We ran PBEsol on Mg3PAs in Pmm2 (+3% biaxial strain in the (010) plane, other dimensions held) and found that its lowest ω_opt(Γ) (< 0 if imaginary) is 98.89 cm-1.
When orthorhombic Al4P3Bi in Amm2, no. 38 is calculated with r2SCAN, the lowest ω_opt(Γ) (< 0 if imaginary) is 49.89 cm-1.
When Sn2CGe in P-4m2 (at 6 GPa) is calculated with rev-vdW-DF2, the lowest ω_opt(Γ) (< 0 if imaginary) is 54.90 cm-1.
We ran PBE on K2ClBr in R-3m and found that its lowest ω_opt(Γ) (< 0 if imaginary) is 79.86 cm-1.
When In3Ga3WO12 in R3 is calculated with PET-OMat-S (machine-learned potential), the lowest ω_opt(Γ) (< 0 if imaginary) is 66.98 cm-1.
When α-cristobalite SiO2 in P41212 (+2% uniaxial strain along [001], other dimensions held) is calculated with Tersoff (force field), the lowest ω_opt(Γ) (< 0 if imaginary) is -41.04 cm-1.
When trigonal Al2NP in P3m1, no. 156 is calculated with SevenNet-0 (machine-learned potential), the lowest ω_opt(Γ) (< 0 if imaginary) is 153.4 cm-1.
When cubic MgAuAl in F-43m, no. 216 (in the LuAuAl lattice) is calculated with PBE, the lowest ω_opt(Γ) (< 0 if imaginary) is 130.5 cm-1.
We ran PBE+D4 on tetragonal CuO in P4_2/mmc, no. 131 and found that its lowest ω_opt(Γ) (< 0 if imaginary) is 167.4 cm-1.
We ran MACE-MPA-0 (machine-learned potential) on rhombohedral ScGaN2 in R3m, no. 160 (in the InGaN2 lattice) and found that its lowest ω_opt(Γ) (< 0 if imaginary) is 102.7 cm-1.
We ran PBEsol on orthorhombic GeSi2 in Imm2, no. 44 (biaxially strained by +1.6% in the (001) plane) and found that its lowest ω_opt(Γ) (< 0 if imaginary) is 99.44 cm-1.
We ran PET-OMat-S (machine-learned potential) on a sheet of Sb2S3 and found that its lowest ω_opt(Γ) (< 0 if imaginary) is 46.17 cm-1.